Calculated properties

Calculations on aluminum substituting for indium (site 6 of 6) in monoclinic In6ZnGeN8 (Pm) (sublattice concentration 1/12) with DFT (r2SCAN) yield a substitutional energy of -2.80 eV.
With MACE-MPA-0 (machine-learned potential), we obtain for Hf substituting for Zr in Zr4NbC4 (I4/m) (1 in 16) a substitutional energy of -0.18 eV.
With DFT (LDA), we obtain for P substituting for S (site 1 of 3) in a sheet of In2Ga2S3Te3 (1 in 6) (remark: doubtful: it includes the strain energy of another functional's geometry) a substitutional energy of 1.52 eV.
With GAM, we obtain for tellurium substituting for phosphorus in trigonal Ga3InPAs3 (P3m1) (sublattice concentration 1/4) (remark: doubtful) a substitutional energy of 0.28 eV.
With BEEF-vdW, we obtain for titanium substituting for tungsten in cubic Al12W (Im-3) (sublattice concentration 1/4) (remark: doubtful: it includes the strain energy of another functional's geometry) a substitutional energy of 0.26 eV.
With mBEEF, we obtain for a substitutional scandium atom (12-fold site) in A15 chromium (sublattice concentration 1/32) a substitutional energy of 2.82 eV.
With DFT (PBEsol), we obtain for mercury substituting for copper in stannite-type copper cobalt tin selenide (sublattice concentration 1/8) a substitutional energy of 0.35 eV.
With r2SCAN-L, we obtain for tellurium substituting for beryllium in wurtzite-derived beryllium silicon nitride (sublattice concentration 1/8) (remark: doubtful: it includes the strain energy of another functional's geometry) a substitutional energy of 10.62 eV.
Calculations on Zr substituting for V in NbVO5 (Pnma) (1 in 4) with r2SCAN+D3(BJ)-ATM yield a substitutional energy of 0.61 eV.
Calculations on beryllium substituting for silicon in tetragonal Hf3Si2 (P4/mbm) (sublattice concentration 1/12) with DFT (r2SCAN) yield a substitutional energy of 1.68 eV.
Calculations on oxygen substituting for aluminum in C54 Al2Ru (sublattice concentration 1/16) with hybrid DFT (HSE06) (remark: doubtful: it includes the strain energy of another functional's geometry) yield a substitutional energy of 2.48 eV.
With r2SCAN+SOC, we obtain for Mg substituting for Sc in rock-salt ScS (Fm-3m) (1 in 16) a substitutional energy of 1.08 eV.
With rev-vdW-DF2, we obtain for Ge substituting for Ti in Ti3Al (P63/mmc) (1 in 18) (remark: doubtful: it includes the strain energy of another functional's geometry) a substitutional energy of -0.41 eV.
Calculations on carbon substituting for nitrogen (next to 4 Nb, 1 Ti and 1 Zr) in tetragonal NbTiZr2N4 (P4mm) (sublattice concentration 1/16) with hybrid DFT (HSE06) (remark: doubtful) yield a substitutional energy of 0.69 eV.
With r2SCAN+rVV10, we obtain for ruthenium substituting for cadmium in rock salt cadmium sulfide (Fm-3m) (sublattice concentration 1/27) (remark: doubtful) a substitutional energy of 1.73 eV.
Calculations on aluminum substituting for tin (9-fold site) in monoclinic Sn4Ni2Ca3 (C2/m) (sublattice concentration 1/16) with DFT (PBEsol) yield a substitutional energy of 0.35 eV.
Calculations on Sb substituting for Hf in Hf3Zn3N (Fd-3m) (1 in 12) with r2SCAN+SOC (remark: doubtful: it includes the strain energy of another functional's geometry) yield a substitutional energy of 2.90 eV.
Calculations on zinc substituting for copper in tetragonal Cu2Sr2SSeF2 (P4mm) (sublattice concentration 1/8) with hybrid DFT (HSE06) (remark: doubtful: it includes the strain energy of another functional's geometry) yield a substitutional energy of 1.62 eV.
Calculations on carbon substituting for nitrogen in orthorhombic Ti4SiN2 (Cmcm) (sublattice concentration 1/12) with SevenNet-0 (machine-learned potential) yield a substitutional energy of 1.75 eV.
Calculations on lithium substituting for zinc (site 1 of 5) in monoclinic Zn5Mg3Se4Te4 (Pm) (sublattice concentration 1/10) with MACE-MPA-0 (machine-learned potential) yield a substitutional energy of -0.46 eV.
Calculations on V substituting for W (5-fold site) in Ag2W2O7 (P-1) (1 in 8) with DFT (r2SCAN) (remark: doubtful) yield a substitutional energy of 0.76 eV.
With MACE-MPA-0 (machine-learned potential), we obtain for carbon substituting for nitrogen in rock salt zirconium nitride (Fm-3m) (sublattice concentration 1/16) a substitutional energy of 1.22 eV.
With DFT (r2SCAN), we obtain for aluminum substituting for tin (next to 3 Ge and 1 Si) in monoclinic Sn2Ge7Si7 (Pm) (sublattice concentration 1/4) a substitutional energy of -0.18 eV.
Calculations on tin substituting for magnesium in monoclinic CuMgCa (P21/c) (sublattice concentration 1/8) with optB88-vdW (remark: doubtful: it includes the strain energy of another functional's geometry) yield a substitutional energy of -0.79 eV.
With MACE-MPA-0 (machine-learned potential), we obtain for Mn substituting for Sn in chalcopyrite ZnSnAs2 (I-42d) (1 in 10) a substitutional energy of 0.89 eV.
Calculations on Se substituting for N in CrMo2CN2 (P-6m2) (1 in 8) with DFT (r2SCAN) (remark: doubtful: the cells may be in different spin or electronic states, so their differences needn't come from the stated change) yield a substitutional energy of 1.98 eV.
With SCAN, we obtain for Ta substituting for Cu in chalcopyrite CuBSe2 (I-42d) (1 in 8) (remark: doubtful: it includes the strain energy of another functional's geometry) a substitutional energy of 3.93 eV.
With DFT (r2SCAN), we obtain for Pd substituting for Cd in chalcopyrite CdSiAs2 (I-42d) (1 in 10) a substitutional energy of 0.82 eV.
Calculations on cobalt substituting for bismuth in rhombohedral GeBi2Te4 (R-3m) (sublattice concentration 1/8) with r2SCAN+rVV10 yield a substitutional energy of 1.52 eV.
Calculations on Cd substituting for In in rock-salt InN (Fm-3m) (1 in 16) with rev-vdW-DF2 (remark: doubtful: it includes the strain energy of another functional's geometry) yield a substitutional energy of 1.29 eV.
Calculations on iron substituting for vanadium in A15 AuV3 (sublattice concentration 1/24) with DFT (PBEsol) yield a substitutional energy of 0.27 eV.
With mBEEF, we obtain for aluminum substituting for cadmium (next to 2 S, 1 Se and 1 Te) in triclinic Cd6S4SeTe (P1) (sublattice concentration 1/12) (remark: doubtful: it includes the strain energy of another functional's geometry) a substitutional energy of 0.41 eV.